- clean Ru(0001), reaction Hf(NMe2)4 → Hf(NMe2)3* + NMe2* (Hf(NMe2)4 = tetrakis(dimethylamido)hafnium) at a full inhibitor layer of methoxytrimethylsilane (bound by SiMe3(OMe) → SiC4H11O* + ½ H2; 2.5 per nm²), less one molecule per cell,, 1.57 nm² cell: optB88-vdW//r²SCAN+rVV10 (remark: not checked against measurements; from a constrained structure, not a true saddle) transition-state level, with the zero of energy at the separated reactants -0.76 eV, ΔE‡ (from the adsorbed state) 0.37 eV, ΔETS = ETS(with inhibitor) − ETS(without inhibitor), best site on each surface 1.80 eV
- reaction O2* → 2 O* on Si-terminated hexagonal MoSi2(10-11): RPBE//rev-vdW-DF2 (remark: not checked against measurements) reaction energy at infinite separation of the adsorbed species -3.90 eV
- H:In0.5Ga0.5P(001)-2×2, reaction Zn(CH3)2(g) + H* → ZnCH3* + CH4(g) (exchange with a surface group; the molecule's C atom bonds to the surface group's H atom, and the rest of the molecule stays on the surface) at a surface P atom, one H on each dimer, 1.28 nm² cell: HSE06-D3(BJ)//r²SCAN+rVV10 (remark: not checked against measurements; one random arrangement of the alloy) transition-state energy relative to the adsorbed state 0.96 eV, ΔE‡ measured from the infinitely separated reactants 0.25 eV, reverse barrier height with respect to the products in their adsorbed state 1.69 eV, overall activation energy, largest rise from any state to a later one, with desorption included 0.96 eV
- Ti(cyclo[CCHCHCHCHCH])(C6H6) adsorbed on Si-terminated C49-TiSi2(021) (axes a < c < b): RPBE//rev-vdW-DF2 (remark: the same calculation in rev-vdW-DF2 missed its lab check) formation energy referenced to solid Ti and gas-phase CH4 and H2 14.12 eV
- SiH4 on F/Ir(111) at an F precoverage of 7.8 atoms/nm², 1.03 nm² cell: optB88-vdW//rev-vdW-DF2 (remark: the same calculation in rev-vdW-DF2 missed its lab check on clean surfaces; an adsorbed state may be short-lived; only a state on top of the layer, and a chemisorbed one may have been missed; it may split as it lands) binding energy to the surface (negative if bound) -0.22 eV
- unsupported 6-cation-layer Hf0.5Zr0.5O2 (001) slab cleaved from the monoclinic P21/c phase, Hf and Zr in alternate planes, with 3 H2O taken up on each face per 27 Å² cell: r²SCAN+rVV10 (remark: not checked against measurements; some molecules are loosely bound and turn easily; sensitive to the arrangement of H; the k-mesh can miss a band edge) IP (surface with the higher vacuum level) 5.97 eV, ionization energy of the surface with the lower vacuum level 5.73 eV, E_vac − E_CBM at the surface with the higher vacuum level 1.59 eV, lower-vacuum-level-side electron affinity 1.35 eV, calculated bandgap (counting any surface states) 4.38 eV
- gaseous SiMe2(iBu), name: isobutyldimethylsilicon: CCSD(T)//ωB97X-D3(BJ) (remark: not checked against measurements) vertical ionization energy 7.09 eV, adiabatic IE 6.01 eV, EA_vert 0.38 eV, VDE of the anion 1.53 eV
- amorphous In-Zn mixed oxide with a molar In-to-Zn ratio of 1:5, O atom (bonded to 4 Zn at 1.94 to 2.01 Å), defect-free, quenched sample 2: r²SCAN with semicore states (remark: such values missed their lab check; a learned potential made the glass) ¹⁷O quadrupole coupling constant (C_Q) 1.54 MHz
- amorphous InGaZnO4 generated with a cooling rate of 3 K/ps, In atom (bonded to 4 O; to 5 O without the defect; 2.29 Å from the defect) at an O vacancy (charge +2; the missing O was bonded to 3 In; nearest metals In at 2.2 Å, In at 2.3 Å, In at 2.4 Å, Zn at 2.8 Å and Ga at 3.4 Å): DFT (r2SCAN) (remark: not checked against measurements; a learned potential made the glass; includes a lasting rearrangement of the glass; without the cell's charged background, about 0.2 eV higher per unit of positive charge; with the core hole its sign may differ) initial-state In 1s core-level binding energy shift relative to the In average in the defect-free film 0.90 eV, initial-state ΔBE(In 1s) vs. the same atom without the defect 0.63 eV
- gas-phase ion-pair formation e⁻ + AlH2(NMe3) → AlH(NMe3)⁺ + H⁻ + e⁻: CCSD(T)//ωB97X-D3(BJ) (remark: not checked against measurements) thermochemical threshold at 0 K 8.07 eV
- (110)-oriented silicon in which every top surface atom carries one H atom, etch step (*Si)(*SiH)SiCl2 + Cl2(g) → (*SiH)SiCl3 + *SiCl (Cl2 breaking the Si-Si back bond; once the site has reacted with 1 HCl), 1.25 nm² cell: HSE06-D3(BJ)//r²SCAN+rVV10 (remark: its k-points omit Γ, so the gap may be too wide) calculated electronic gap of the starting thin slab model, counting surface states 2.47 eV, pre-reaction highest occupied energy level of the slab with respect to vacuum -5.81 eV, E_LUMO (slab, before reaction, vs. vacuum) -3.34 eV, calculated thin-slab energy gap at the reaction saddle point, taking surface states into account 1.51 eV, calculated band gap of the thin slab with adsorbed products, including surface states 2.53 eV
- gas-phase reaction e + TiF(OH)3 → OH⁺ + TiF(OH)2 + 2e: r²SCAN-D4//ωB97X-D3(BJ) (remark: not checked against measurements) thermochemical threshold at 0 K 17.70 eV
- RuO4 on an a-Al2O3 surface with an OH density of 7.2 nm⁻², coverage 0.90 per nm², intact: RPA+rSE@PBEsol//r²SCAN+rVV10 (remark: not checked against measurements; one small patch, and a learned potential made the glass; the surface is metastable, as it has a lower form) ΔE_ads (negative means binding) -0.90 eV
- Ag on Au(111) in pseudomorphic registry, 1 monolayer: r²SCAN+rVV10 work function, φ 4.61 eV, shortest distance between the first layer and substrate Au atoms 2.88 angstrom, net Bader charge per atom of the first layer 0.07 e, surface-layer spin moment per atom, magnitude, from Hirshfeld analysis 0.00 Bohr magnetons, top-layer d-band center, εd − EF -4.29 eV
- heavily doped GaAs (F-43m) with 3.7% substitution of Ga by Mg ([Mg] = 8.1×10²⁰ cm⁻³), periodic array of neutral dopants, at the undoped r2SCAN lattice, no spin-orbit coupling: TASK on r²SCAN geometries (remark: not checked against measurements) energy separation of the L valley from the lowest conduction band minimum in the undoped crystal 0.337 eV, dopant-induced change in the L-valley offset from the conduction band edge 0.015 eV
- a-SiO2 slab with 4.1 surface OH per nm², reaction O-H* + CoCp2 → O-Co(C5H5)* + CpH (CoCp2 = bis(cyclopentadienyl)cobalt), 1.45 nm² cell, gas at 10 Pa: transition-state theory on r²SCAN+rVV10 (remark: this method missed its lab check on sticking probabilities; a spin crossing wasn't calculated; its electronic state is in doubt; one patch of a glass that a learned potential made; other bonds change too; the slab has a lower form) log10(r_net / s⁻¹) per site at 150 °C, competing reactions neglected -1.5, log10(r_net / s⁻¹) per site at 250 °C, competing reactions neglected -1.1, log10(r_net / s⁻¹) per site at 350 °C, competing reactions neglected -1.0, log10(r_net / s⁻¹) per site at 450 °C, competing reactions neglected -1.0
- rutile TiO2/ZrO2 (100) superlattice, 1 and 1 cation planes in turn, stress-free, space group Cmc21: r²SCAN+rVV10 (remark: not checked against measurements) average bond length dav of Zr 2.088 angstrom, shortest nearest-neighbour bond length at Zr sites 2.073 angstrom, effective coordination number (ECN) of zirconium 6, maximum deviation of zirconium from its ideal crystallographic position 0.06 angstrom, average bond length dav of Ti 1.922 angstrom, shortest nearest-neighbour bond length at Ti sites 1.808 angstrom
- clean Cu(111), HfCl4 adsorbed on a full inhibitor layer of butanethiol (bound by BuSH → C4H9S* + ½ H2; 6.1 per nm²), 1.48 nm² cell, gas at 10 Pa: transition-state theory on rev-vdW-DF2//r²SCAN+rVV10 (remark: not checked against measurements; with estimated vibrations) log10 of the equilibrium fractional coverage by the intact molecule at 250 °C, ignoring reactions -10.7
- the gas-phase dissociative ionization e⁻ + AlMe2(NEt2) → AlMe(NEt2)⁺ + CH3 + 2 e⁻: PBE0-D3(BJ)//ωB97X-D3(BJ) (remark: not checked against measurements) thermochemical threshold at 0 K 9.17 eV
- anatase TiO2 co-doped with 2 Mg and 4 Ta on Ti sites per 12 formula units, lowest arrangement found, stress-free, space group P-1, the ideal anatase cell's axes a ≤ b: DFT (LDA) (remark: not checked against measurements) a-axis length 3.791 angstrom, lattice parameter b 3.792 angstrom, c-axis length 9.749 angstrom, V/Z 35.03 Å^3, maximum deviation from 90° of the angles between lattice vectors 0.1 °
- Al(CH2CHCH2)(N(CH3)2)* → Al(CH2CHCH2)* + N(CH3)2* on Al/Rh-terminated RhAl(110): r²SCAN+rVV10//rev-vdW-DF2 (remark: this method puts whole depositions too far uphill) reaction energy at infinite separation of the adsorbed species 0.61 eV
- the reaction cyclo[C(CHCH2)CHCHCHCHCH]* → cyclo[C(CHCH)CHCHCHCHCH]* + H* on Mo(110): optB88-vdW//rev-vdW-DF2 (remark: the same calculation in rev-vdW-DF2 missed its lab check) energy barrier for the surface reaction from the adsorbed initial state 0.65 eV, transition-state energy relative to the gas-phase reactant -3.09 eV
- amorphous In-Ga oxide (In:Ga = 2:1), O atom (neighbours In at 2.06 Å (which has 3 O), In at 2.14 Å (6 O), In at 2.18 Å (6 O); 3.71 Å from the defect) at an O vacancy (charge +1; the missing O was bonded to 4 In; nearest metals In at 2.1 Å, In at 2.2 Å, In at 2.3 Å, In at 2.7 Å and Ga at 3.6 Å): DFT (r2SCAN) (remark: a learned potential made the glass; this form is never the stable one in HSE06) s contribution to the local spin moment in the PAW sphere 0.003 electrons, on-site p spin magnetisation within the PAW radius 0.054 electrons
- freestanding (100)-oriented tetragonal ZrO2 (P42/nmc) thin film with a thickness of 8 cation layers, indexed on a 3.6 × 3.6 × 5.2 Å cell, with 3 × (O replaced by NH) on each face per 37 Å² cell: r²SCAN on r²SCAN+rVV10 geometries (remark: not checked against measurements; it may have no barrier to the lower form; rough, as the bare film leaves this phase; only metastable) ΔE_rxn of the bare slab with NH3, evolving H2O, per O exchanged for NH (negative if exothermic) 1.171 eV